formula & space group & system & functional & remark & result \\
\hline
ordered Sc0.5In0.5N & C2/c & Si_N (next to 3 In and 3 Sc), substitution level 1/16 & HSEsol & doubtful & net μ_spin per cell 0.500 μB; largest local magnetic moment (spin contribution) 0.106 μB \\
ordered Rb0.5K0.5AuS & Amm2 & P_S (6-fold site), substitution level 1/8 & r2SCAN & - & net μ_spin per cell 1 μB; largest local magnetic moment (spin contribution) 0.354 μB \\
SrH12O6Cl2 & P321 & Te substituting for Cl, 1 in 4 & TASK & - & net μ_spin per cell 0.996 μB; largest local magnetic moment (spin contribution) 0.509 μB \\
K3TaSeTe3 & R3m & Sb_Te, substitution level 1/12 & r2SCAN+D3(BJ) & - & net μ_spin per cell 1 μB; largest local magnetic moment (spin contribution) 0.314 μB \\
V2FeIr9 & P4/mmm & neutral Va_Ir (site 2 of 4), supercell of 48 atoms & BEEF-vdW & not the ground state; doubtful & net μ_spin per cell 13.92 μB \\
Rb2MnSe2 & Ibam & Co_Mn, substitution level 1/6 & PBEsol & not the ground state & net μ_spin per cell 28 μB; largest local magnetic moment (spin contribution) 4.229 μB \\
high-pressure clinoenstatite (MgSiO3) & - & Fe_Si, Fe doping level: 12.5% & r2SCAN & - & net μ_spin per cell 4 μB; largest local magnetic moment (spin contribution) 3.042 μB \\
Cs2SnCl2At2 & I4/mmm & Ga_Sn, substitution level 1/5 & LDA & doubtful & net μ_spin per cell 0.500 μB; largest local magnetic moment (spin contribution) 0.166 μB \\
Ca2PdH4 & I4/mmm & Rh_Pd, substitution level 1/5 & TASK & - & net μ_spin per cell 1 μB; largest local magnetic moment (spin contribution) 0.516 μB \\
ordered W0.5Mo0.5SeTe & P-3m1 & Nb_W, substitution level 1/6 & mBEEF & doubtful & net μ_spin per cell 0.267 μB; largest local magnetic moment (spin contribution) 0.062 μB \\
HfTaFe4 & F-43m & neutral Vac_Hf, supercell of 24 atoms & r2SCAN & doubtful & net μ_spin per cell 29.47 μB \\
RbCrO3Cl & P21/c & neutral Li_i, supercell of 24 atoms & LDA & - & net μ_spin per cell 1 μB; largest local magnetic moment (spin contribution) 0.404 μB \\